Computed values

Compound & Symmetry & Functional & Interband part of Im ε(ω) at a photon energy of 3 eV & Interband part of Im ε(ω) at a photon energy of 5 eV \\
\hline
InAuSb2 & P2/m, No. 10 & r2SCAN+rVV10 & 11 & 3.6 \\
NbAs2 & C2/m, No. 12 & r2SCAN & 24 & 17 \\